1. TiW (Cmmm): SevenNet-l3i5 (machine-learned potential) cell volume per atom 16.2 Å³/atom
2. Ta3NbGe2Se2 (C2): PET-MAD-S 1.6 (machine-learned potential) cell volume per atom 17.5 Å³/atom
3. Sc2SeTe2 (P-6m2): PET-OMat-S (machine-learned potential) cell volume per atom 30.9 Å³/atom
4. Si3Ge5 (P-43m): r2SCAN cell volume per atom 21.8 Å³/atom
5. PtCu6 (C2/m): PET-OMAD-S (machine-learned potential) cell volume per atom 12.0 Å³/atom
6. PtNiSi2 (P4mm): PBEsol cell volume per atom 12.9 Å³/atom
7. SiSn (Pmma): PET-OMat-S (machine-learned potential) cell volume per atom 27.7 Å³/atom
8. Nb4TaN5 (Amm2): PBE cell volume per atom 10.9 Å³/atom
9. Ca4InAuN2 (Amm2): r2SCAN+D4 cell volume per atom 20.7 Å³/atom
10. HfNiGeSi (Pmn2_1): PBEsol cell volume per atom 14.8 Å³/atom
11. CuPt-ordered InGaP2 (R3m): PBE cell volume per atom 23.6 Å³/atom
12. CsSnI2Br perovskite (P4/mmm): PET-OMat-S (machine-learned potential) cell volume per atom 46.9 Å³/atom